Simulation summary

1. Pb2HgS2Se (P3m1, no. 156): HSEsol theoretical smallest direct gap 0.928 eV
2. CdSnO2 (Imma, no. 74): DFT-r2SCAN theoretical smallest direct gap 1.161 eV
3. 4H-ZnS (P63mc), -2.25% biaxial strain in the (0001) plane, other dimensions held: DFT-HSE06 theoretical smallest direct gap 3.346 eV [observed: unstrained ZnS (4H, P63mc): band gap 3.85 eV]
4. HgZnSe2 (P3m1): HSE06+D3(BJ) theoretical smallest direct gap 0.818 eV
5. HfZrSnS6 (P3m1, no. 156), -1% (0001) biaxial strain: optB88-vdW theoretical smallest direct gap 1.444 eV
6. BaSnHf2O6 (Pmm2, no. 25): HSE06@PBE theoretical smallest direct gap 4.226 eV
7. plumbous chloride (Fm-3m, no. 225): PBE0@PBE theoretical smallest direct gap 5.948 eV [observed: PbCl2 (orthorhombic, Pnma): band gap 4.88 eV (298 K)]
8. Mo3WSe8 (Pmm2, no. 25), -1.5% (010) biaxial strain: PBE0 theoretical smallest direct gap 2.214 eV
9. SnSiC2 (P6_3mc, no. 186): DFT-r2SCAN theoretical smallest direct gap 2.495 eV
10. α-cristobalite-type carbon dioxide (P4_12_12, no. 92), P = 9 GPa: optB88-vdW theoretical smallest direct gap 6.531 eV
11. AlGaS3 (C2/m, no. 12): DFT-PBEsol theoretical smallest direct gap 0.838 eV
12. cubic double perovskite strontium magnesium tungstate, biaxially strained by +3.6% in the (001) plane, cell otherwise fixed: HSE06@PBE theoretical smallest direct gap 4.598 eV [observed: unstrained Sr2MgWO6 (I4/m): optical gap 3.6 eV (onset of absorption, approximate)]